r2SCAN+rVV10 with HSE06 band edges gives interstitial barium (Ba$_{i}$) in BaPdS$_{2}$ in No. 63 (at the allowed chemical potentials that minimize its formation energy) (remark: further charges may be stable) a ΔH$_{f}$ (E$_{F}$ = E$_{VBM}$ + E$_{g}$/2) of 2.50 eV.
HSE06 on a learned potential's paths gives O migration by the vacancy mechanism in Hf3ZrO8 in P1 (charge: -2, path: the easiest) a migration energy of 0.64 eV.